Relaxed structures from a DFT study of interstitial Ag at the Cd core of the 30° Shockley partial in CdTe (F-43m)

They can include metastable forms and reference structures, such as a clean host or a free molecule. Learned potentials proposed many of the starting structures, and made any amorphous part.

The defect in the perfect supercell (AgCd288Te288, charge +3), relaxed in r2SCAN:
577
Lattice="24.0947 -22.7167 0 24.0947 22.7167 0 0 0 18.5481" pbc="T T T"
Te 24.092 -19.878 0.002
Cd 26.77 -18.932 0.002
Te 18.739 -16.085 0.002
Te 26.769 -16.092 0.001
Cd 21.417 -15.141 0.002
Cd 29.446 -15.148 0.001
Te 13.386 -12.3 0.001
Te 21.416 -12.302 0.001
Te 29.445 -12.307 -0.001
Cd 16.063 -11.355 0.001
Cd 24.093 -11.358 0
Cd 32.12 -11.364 0.002
Te 16.063 -8.516 0
Te 24.093 -8.518 0
Te 32.112 -8.522 0.003
Cd 10.711 -7.571 0.001
Cd 18.74 -7.571 0
Cd 26.768 -7.573 0
Cd 34.774 -7.563 0.031
Te 10.709 -4.73 0.001
Te 18.741 -4.731 -0.001
Te 26.772 -4.733 -0.001
Cd 5.359 -3.786 0.003
Cd 13.387 -3.786 0
Cd 21.418 -3.787 -0.001
Cd 29.446 -3.785 0.001
Cd 37.476 -3.781 0.023
Te 5.354 -0.946 0.001
Te 13.387 -0.945 -0.001
Te 21.418 -0.947 -0.001
Te 29.448 -0.946 -0.001
Te 45.509 -0.948 0.006
Cd 0.003 0.001 0.005
Cd 8.032 -0.001 0.001
Cd 16.064 -0.001 -0.001
Cd 24.095 -0.003 -0.001
Cd 32.121 0.004 0.002
Cd 40.138 0.027 0.034
Te 8.032 2.84 0
Te 16.064 2.84 -0.002
Te 24.097 2.838 -0.001
Te 32.126 2.842 0.001
Te 40.154 2.857 0.006
Cd 10.71 3.784 0
Cd 18.742 3.78 0
Cd 26.773 3.782 0
Cd 34.801 3.79 0.003
Cd 42.835 3.796 0.006
Te 10.71 6.627 -0.001
Te 18.744 6.624 0.001
Te 26.776 6.623 0
Te 34.804 6.628 0.001
Cd 13.387 7.566 0.001
Cd 29.453 7.57 0.001
Cd 37.48 7.577 0.002
Te 13.388 10.414 0.003
Te 29.453 10.411 0.001
Cd 24.107 11.348 0
Cd 32.13 11.358 0.001
Te 32.128 14.199 0.001
Cd 26.778 15.142 -0.001
Te 26.773 17.983 0.005
Cd 18.805 15.099 0.108
Cd 22.757 -18.927 2.321
Te 22.755 -16.089 2.32
Te 30.787 -16.091 2.318
Cd 17.401 -15.139 2.321
Cd 25.431 -15.144 2.319
Te 17.401 -12.3 2.32
Te 25.431 -12.305 2.318
Te 33.462 -12.307 2.318
Cd 12.049 -11.356 2.321
Cd 20.078 -11.356 2.32
Cd 28.107 -11.36 2.319
Te 12.048 -8.516 2.319
Te 20.078 -8.516 2.319
Te 28.105 -8.52 2.319
Te 36.146 -8.524 2.317
Cd 14.726 -7.57 2.319
Cd 22.755 -7.572 2.319
Cd 30.777 -7.572 2.324
Cd 38.81 -7.56 2.333
Te 6.694 -4.732 2.321
Te 14.725 -4.73 2.319
Te 22.756 -4.732 2.318
Te 30.79 -4.732 2.317
Te 38.815 -4.729 2.329
Cd 9.372 -3.786 2.32
Cd 17.402 -3.786 2.318
Cd 25.432 -3.788 2.318
Cd 33.463 -3.781 2.32
Cd 41.481 -3.78 2.335
Te 1.339 -0.945 2.321
Te 9.37 -0.945 2.319
Te 17.403 -0.946 2.317
Te 25.434 -0.948 2.317
Te 33.463 -0.944 2.318
Te 41.501 -0.947 2.32
Cd 4.018 0.001 2.32
Cd 12.048 -0.001 2.318
Cd 20.08 -0.003 2.318
Cd 28.109 -0.001 2.319
Cd 36.137 0.002 2.321
Cd 44.178 0.011 2.328
Te 4.015 2.84 2.32
Te 12.048 2.84 2.318
Te 20.081 2.839 2.318
Te 28.112 2.839 2.318
Te 36.142 2.84 2.319
Te 44.173 2.845 2.321
Cd 6.693 3.784 2.319
Cd 14.726 3.781 2.317
Cd 22.758 3.783 2.316
Cd 30.787 3.786 2.32
Cd 38.814 3.798 2.328
Te 14.725 6.624 2.318
Te 22.759 6.625 2.315
Te 30.79 6.626 2.319
Te 38.818 6.634 2.322
Cd 9.368 7.567 2.318
Cd 17.4 7.566 2.317
Cd 25.437 7.566 2.318
Cd 33.466 7.574 2.321
Te 17.398 10.414 2.318
Te 25.438 10.409 2.319
Te 33.467 10.414 2.32
Cd 12.041 11.349 2.324
Cd 20.084 11.317 2.323
Cd 28.117 11.356 2.319
Te 28.111 14.197 2.318
Cd 30.79 15.144 2.319
Cd 22.795 15.152 2.325
Te 22.752 17.987 2.321
Cd 25.436 18.934 2.321
Te 20.116 14.171 2.375
Te 24.095 -19.874 4.639
Cd 26.772 -18.929 4.638
Te 18.739 -16.087 4.639
Te 26.771 -16.09 4.637
Cd 21.416 -15.142 4.639
Cd 29.448 -15.146 4.637
Te 13.386 -12.301 4.639
Te 21.416 -12.303 4.638
Te 29.448 -12.305 4.636
Cd 16.063 -11.355 4.639
Cd 24.092 -11.358 4.638
Cd 32.122 -11.361 4.637
Te 16.063 -8.516 4.638
Te 24.093 -8.518 4.637
Te 32.128 -8.52 4.635
Cd 10.711 -7.571 4.637
Cd 18.739 -7.571 4.637
Cd 26.768 -7.573 4.639
Cd 34.802 -7.573 4.638
Te 10.709 -4.73 4.638
Te 18.741 -4.731 4.636
Te 26.773 -4.733 4.636
Te 34.801 -4.734 4.637
Te 42.839 -4.729 4.636
Cd 5.356 -3.786 4.638
Cd 13.387 -3.786 4.638
Cd 21.418 -3.787 4.637
Cd 29.448 -3.786 4.636
Te 5.354 -0.946 4.638
Te 13.386 -0.945 4.636
Te 21.418 -0.947 4.636
Te 29.45 -0.947 4.636
Te 37.481 -0.942 4.638
Te 45.515 -0.942 4.641
Cd 0.004 0.005 4.641
Cd 8.033 -0.001 4.638
Cd 16.064 -0.002 4.636
Cd 24.095 -0.003 4.636
Cd 32.124 0.002 4.639
Cd 40.157 0.004 4.641
Te 8.031 2.84 4.637
Te 16.064 2.839 4.636
Te 24.097 2.837 4.634
Te 32.127 2.84 4.638
Te 40.158 2.841 4.638
Cd 10.708 3.782 4.637
Cd 18.741 3.783 4.635
Cd 26.773 3.783 4.637
Cd 34.802 3.788 4.638
Cd 42.833 3.792 4.641
Te 10.707 6.624 4.636
Te 18.741 6.626 4.634
Te 26.775 6.624 4.636
Te 34.804 6.627 4.638
Cd 13.384 7.564 4.637
Cd 21.422 7.558 4.638
Cd 29.452 7.57 4.638
Cd 37.479 7.577 4.642
Te 13.384 10.407 4.637
Te 21.426 10.402 4.642
Te 29.452 10.412 4.637
Cd 16.058 11.349 4.642
Cd 24.103 11.351 4.638
Cd 32.13 11.358 4.638
Te 16.061 14.193 4.634
Te 24.106 14.194 4.644
Te 32.128 14.199 4.636
Cd 26.784 15.144 4.64
Te 26.771 17.985 4.637
Cd 21.423 18.94 4.645
Cd 37.469 -3.777 4.653
Cd 18.727 15.154 4.661
Cd 22.756 -18.926 6.957
Te 22.756 -16.088 6.956
Te 30.786 -16.092 6.955
Cd 17.4 -15.141 6.957
Cd 25.432 -15.144 6.956
Te 17.401 -12.302 6.956
Te 25.433 -12.304 6.955
Te 33.462 -12.308 6.954
Cd 12.047 -11.355 6.957
Cd 20.077 -11.357 6.956
Cd 28.108 -11.359 6.955
Te 12.047 -8.515 6.956
Te 20.077 -8.518 6.955
Te 28.112 -8.519 6.954
Te 36.141 -8.523 6.954
Cd 14.725 -7.57 6.956
Cd 22.753 -7.572 6.955
Cd 30.788 -7.574 6.955
Cd 38.812 -7.574 6.955
Te 6.692 -4.731 6.957
Te 14.725 -4.73 6.956
Te 22.757 -4.732 6.955
Te 30.786 -4.734 6.954
Te 38.823 -4.735 6.956
Cd 9.37 -3.786 6.957
Cd 17.402 -3.787 6.955
Cd 25.433 -3.787 6.955
Cd 33.458 -3.785 6.955
Cd 41.495 -3.777 6.957
Te 1.34 -0.945 6.957
Te 9.37 -0.945 6.956
Te 17.402 -0.946 6.955
Te 25.434 -0.947 6.954
Te 33.466 -0.947 6.956
Te 41.499 -0.943 6.957
Cd 4.018 0.001 6.957
Cd 12.048 -0.002 6.956
Cd 20.079 -0.001 6.955
Cd 28.11 -0.002 6.955
Cd 36.139 0.007 6.957
Cd 44.175 0.009 6.958
Te 4.016 2.841 6.956
Te 12.047 2.839 6.955
Te 20.079 2.84 6.954
Te 28.112 2.839 6.955
Te 36.142 2.843 6.957
Te 44.174 2.845 6.957
Cd 6.693 3.784 6.956
Cd 14.725 3.78 6.955
Cd 22.758 3.776 6.954
Cd 30.788 3.786 6.956
Cd 38.819 3.788 6.958
Te 14.725 6.623 6.954
Te 22.762 6.617 6.954
Te 30.789 6.626 6.956
Te 38.819 6.627 6.957
Cd 9.368 7.568 6.955
Cd 17.402 7.563 6.954
Cd 25.438 7.566 6.955
Cd 33.465 7.572 6.957
Te 17.403 10.407 6.954
Te 25.439 10.408 6.955
Te 33.466 10.413 6.957
Cd 20.079 11.348 6.954
Cd 12.041 11.352 6.954
Cd 28.116 11.355 6.956
Te 20.087 14.192 6.953
Te 28.119 14.197 6.956
Cd 22.764 15.147 6.956
Cd 30.796 15.145 6.957
Te 22.759 17.985 6.957
Cd 25.439 18.933 6.958
Cd 18.726 15.154 9.244
Te 24.095 -19.874 9.275
Cd 26.772 -18.93 9.275
Te 18.739 -16.088 9.275
Te 26.771 -16.09 9.274
Cd 21.416 -15.142 9.275
Cd 29.447 -15.146 9.274
Te 13.386 -12.301 9.274
Te 21.416 -12.303 9.274
Te 29.448 -12.306 9.273
Cd 16.063 -11.355 9.275
Cd 24.092 -11.359 9.274
Cd 32.122 -11.361 9.272
Te 16.063 -8.516 9.274
Te 24.093 -8.519 9.273
Te 32.128 -8.52 9.274
Cd 10.71 -7.571 9.276
Cd 18.739 -7.571 9.274
Cd 26.768 -7.573 9.27
Cd 34.802 -7.573 9.271
Te 10.709 -4.73 9.274
Te 18.741 -4.731 9.274
Te 26.773 -4.733 9.273
Te 34.801 -4.734 9.274
Te 42.838 -4.729 9.278
Cd 5.355 -3.786 9.276
Cd 13.387 -3.786 9.275
Cd 21.417 -3.787 9.273
Cd 29.448 -3.786 9.274
Cd 37.468 -3.777 9.259
Te 5.354 -0.946 9.275
Te 13.386 -0.945 9.274
Te 21.418 -0.947 9.272
Te 29.449 -0.947 9.273
Te 37.481 -0.943 9.275
Te 45.515 -0.942 9.274
Cd 0.004 0.005 9.275
Cd 8.032 -0.001 9.275
Cd 16.064 -0.002 9.274
Cd 24.095 -0.003 9.274
Cd 32.124 0.001 9.272
Cd 40.157 0.003 9.274
Te 8.031 2.839 9.274
Te 16.064 2.839 9.273
Te 24.096 2.837 9.274
Te 32.127 2.84 9.274
Te 40.158 2.84 9.277
Cd 10.708 3.782 9.274
Cd 18.741 3.782 9.274
Cd 26.773 3.782 9.273
Cd 34.802 3.788 9.276
Cd 42.833 3.792 9.275
Te 10.707 6.623 9.272
Te 18.741 6.625 9.274
Te 26.775 6.624 9.274
Te 34.804 6.627 9.275
Cd 13.384 7.563 9.271
Cd 21.422 7.557 9.27
Cd 29.451 7.57 9.275
Cd 37.479 7.577 9.273
Te 13.384 10.407 9.271
Te 21.426 10.4 9.265
Te 29.452 10.412 9.275
Cd 16.058 11.348 9.267
Cd 24.103 11.351 9.274
Cd 32.129 11.358 9.275
Te 16.061 14.192 9.276
Te 24.107 14.193 9.267
Te 32.128 14.199 9.277
Cd 26.785 15.144 9.273
Te 26.77 17.984 9.277
Cd 21.423 18.939 9.27
Te 20.122 14.167 11.525
Cd 22.757 -18.927 11.594
Te 22.755 -16.089 11.594
Te 30.786 -16.092 11.592
Cd 17.4 -15.139 11.593
Cd 25.431 -15.145 11.593
Te 17.401 -12.301 11.593
Te 25.431 -12.305 11.592
Te 33.462 -12.308 11.59
Cd 12.049 -11.356 11.594
Cd 20.078 -11.356 11.593
Cd 28.106 -11.36 11.591
Te 12.048 -8.516 11.594
Te 20.078 -8.517 11.592
Te 28.105 -8.52 11.59
Te 36.147 -8.524 11.591
Cd 14.725 -7.57 11.594
Cd 22.755 -7.572 11.592
Cd 30.776 -7.572 11.585
Cd 38.81 -7.56 11.578
Te 6.694 -4.732 11.593
Te 14.725 -4.731 11.593
Te 22.756 -4.733 11.591
Te 30.79 -4.733 11.592
Te 38.814 -4.729 11.583
Cd 9.372 -3.786 11.594
Cd 17.402 -3.786 11.593
Cd 25.432 -3.788 11.591
Cd 33.462 -3.782 11.591
Cd 41.48 -3.781 11.579
Te 1.338 -0.945 11.593
Te 9.37 -0.946 11.593
Te 17.402 -0.946 11.592
Te 25.434 -0.948 11.591
Te 33.463 -0.945 11.593
Te 41.501 -0.948 11.595
Cd 4.018 0 11.594
Cd 12.048 -0.002 11.593
Cd 20.08 -0.003 11.591
Cd 28.109 -0.001 11.591
Cd 36.136 0.002 11.592
Cd 44.178 0.01 11.588
Te 4.015 2.84 11.593
Te 12.047 2.839 11.592
Te 20.081 2.838 11.59
Te 28.112 2.838 11.592
Te 36.142 2.84 11.595
Te 44.173 2.844 11.594
Cd 6.692 3.784 11.593
Cd 14.725 3.78 11.592
Cd 22.758 3.782 11.592
Cd 30.787 3.786 11.592
Cd 38.814 3.798 11.588
Te 14.724 6.623 11.59
Te 22.758 6.624 11.593
Te 30.79 6.626 11.593
Te 38.817 6.634 11.592
Cd 9.368 7.566 11.591
Cd 17.4 7.565 11.592
Cd 25.437 7.565 11.592
Cd 33.466 7.574 11.594
Te 17.398 10.414 11.591
Te 25.438 10.408 11.592
Te 33.467 10.414 11.593
Cd 12.041 11.349 11.584
Cd 20.085 11.312 11.586
Cd 28.116 11.356 11.594
Te 28.111 14.197 11.595
Cd 30.79 15.144 11.595
Cd 22.799 15.153 11.588
Te 22.751 17.987 11.595
Cd 25.436 18.934 11.595
Cd 18.814 15.091 13.79
Te 24.092 -19.878 13.912
Cd 26.77 -18.933 13.912
Te 18.739 -16.085 13.912
Te 26.769 -16.093 13.911
Cd 21.416 -15.141 13.912
Cd 29.445 -15.148 13.91
Te 13.386 -12.301 13.912
Te 21.416 -12.302 13.911
Te 29.445 -12.307 13.91
Cd 16.063 -11.355 13.912
Cd 24.092 -11.358 13.911
Cd 32.12 -11.364 13.906
Te 16.063 -8.516 13.911
Te 24.093 -8.518 13.91
Te 32.111 -8.522 13.906
Cd 10.711 -7.571 13.912
Cd 18.74 -7.571 13.911
Cd 26.768 -7.573 13.91
Cd 34.774 -7.563 13.878
Te 10.709 -4.73 13.912
Te 18.741 -4.731 13.911
Te 26.772 -4.733 13.91
Te 34.806 -4.729 13.915
Te 42.826 -4.745 13.927
Cd 5.358 -3.787 13.911
Cd 13.387 -3.786 13.912
Cd 21.417 -3.787 13.911
Cd 29.445 -3.785 13.908
Cd 37.475 -3.782 13.89
Te 5.354 -0.946 13.913
Te 13.386 -0.945 13.911
Te 21.418 -0.947 13.91
Te 29.448 -0.946 13.91
Te 37.477 -0.949 13.917
Te 45.508 -0.949 13.909
Cd 0.002 0 13.911
Cd 8.032 -0.001 13.912
Cd 16.064 -0.002 13.911
Cd 24.095 -0.003 13.91
Cd 32.121 0.004 13.91
Cd 40.137 0.027 13.881
Te 8.032 2.84 13.911
Te 16.064 2.84 13.91
Te 24.097 2.838 13.91
Te 32.126 2.842 13.911
Te 40.154 2.857 13.909
Cd 10.71 3.784 13.91
Cd 18.742 3.78 13.909
Cd 26.773 3.782 13.911
Cd 34.801 3.79 13.911
Cd 42.835 3.795 13.91
Te 10.71 6.627 13.91
Te 18.744 6.624 13.907
Te 26.776 6.623 13.91
Te 34.804 6.628 13.912
Cd 13.387 7.566 13.908
Cd 21.421 7.564 13.913
Cd 29.452 7.57 13.911
Cd 37.479 7.577 13.912
Te 13.388 10.414 13.905
Te 21.423 10.412 13.914
Te 29.453 10.411 13.911
Cd 16.068 11.334 13.918
Cd 24.107 11.348 13.911
Cd 32.13 11.358 13.912
Te 16.071 14.209 13.925
Te 24.095 14.192 13.916
Te 32.128 14.199 13.912
Cd 26.778 15.142 13.915
Te 26.773 17.982 13.91
Cd 21.439 18.934 13.922
Cd 22.762 -18.921 16.232
Te 22.756 -16.084 16.231
Te 30.783 -16.095 16.229
Cd 17.4 -15.139 16.231
Cd 25.434 -15.143 16.23
Te 17.401 -12.301 16.23
Te 25.432 -12.303 16.229
Te 33.452 -12.314 16.228
Cd 12.049 -11.355 16.231
Cd 20.078 -11.356 16.23
Cd 28.107 -11.359 16.229
Te 12.048 -8.516 16.23
Te 20.078 -8.517 16.23
Te 28.107 -8.519 16.228
Te 36.057 -8.549 16.228
Cd 14.726 -7.57 16.23
Cd 22.754 -7.572 16.229
Cd 30.78 -7.571 16.229
Cd 38.672 -7.626 16.23
Te 6.693 -4.732 16.231
Te 14.725 -4.73 16.23
Te 22.756 -4.732 16.229
Te 30.785 -4.732 16.229
Te 38.836 -4.745 16.23
Cd 9.371 -3.786 16.231
Cd 17.402 -3.786 16.23
Cd 25.432 -3.787 16.229
Cd 33.454 -3.778 16.229
Cd 41.497 -3.628 16.233
Te 1.337 -0.944 16.232
Te 9.37 -0.945 16.23
Te 17.402 -0.946 16.229
Te 25.433 -0.947 16.229
Te 33.461 -0.943 16.23
Te 41.495 -0.855 16.231
Cd 4.017 0 16.231
Cd 12.048 -0.002 16.23
Cd 20.08 -0.002 16.229
Cd 28.108 -0.001 16.229
Cd 36.131 0.01 16.231
Cd 44.209 0.026 16.232
Te 4.013 2.839 16.23
Te 12.047 2.84 16.229
Te 20.08 2.839 16.228
Te 28.112 2.839 16.229
Te 36.14 2.844 16.231
Te 44.176 2.856 16.232
Cd 6.691 3.781 16.23
Cd 14.724 3.78 16.229
Cd 22.758 3.78 16.229
Cd 30.787 3.787 16.23
Cd 38.814 3.795 16.232
Te 14.722 6.624 16.228
Te 22.761 6.623 16.229
Te 30.79 6.627 16.23
Te 38.818 6.632 16.231
Cd 17.403 7.545 16.228
Cd 9.364 7.56 16.229
Cd 25.439 7.564 16.229
Cd 33.466 7.573 16.231
Te 17.404 10.398 16.229
Te 25.44 10.407 16.23
Te 33.467 10.413 16.231
Cd 12.037 11.314 16.228
Cd 20.075 11.334 16.229
Cd 28.119 11.354 16.231
Te 20.064 14.207 16.227
Te 28.114 14.196 16.231
Cd 30.792 15.144 16.231
Cd 22.775 15.155 16.231
Ag 17.382 16.107 16.206
Te 22.768 17.987 16.233
Cd 25.455 18.937 16.232
Te 34.806 -4.729 18.543
Te 42.826 -4.741 18.534
Te 37.478 -0.948 18.545
Cd 21.421 7.565 18.544
Te 21.423 10.413 18.543
Cd 16.067 11.336 18.54
Te 16.069 14.209 18.532
Te 24.094 14.192 18.545
Cd 21.438 18.935 18.544
